Compound & Symmetry & Method & Result \\
\hline
Al$_3$TlP$_2$Se$_2$ & #119 & HSE06 & calculated electronic band gap 2.2 eV \\
Hg2Br2ClF & Cm & r2SCAN+rVV10 & cell volume per atom 26 Å3/atom \\
Au$_3$Ba$_2$Cs & #63 & PBE & cell volume per atom 37 Å3/atom \\
Al$_4$EuLa & #216 & r2SCAN & cell volume per atom 22 Å3/atom \\
NiPbTeO$_6$ & #149 & a learned potential, which relaxed it where DFT didn't & volume of the structure optimised with an ML potential alone 13.01 Å3/atom; energy of formation from structural optimisation using only a machine-learning force field -1.093 eV per atom; MLIP E$_{hull}$ (MLIP-relaxed structure) 25 meV/atom \\
(110)-oriented Pt$_2$MgSb surface & #225 & r2SCAN & WF 4.4 eV \\
GaAs (dopant: Mg, doping density: 10^18.3/cm³, growth: 800 °C at anion share 0.9) & - & HSE (33% exact exchange) defect calculations & E$_A$ − E$_V$ 0.0209 eV \\
BiTlO$_2$ & #119 & r2SCAN+rVV10 & E$_{form}$ -1.0 eV per atom \\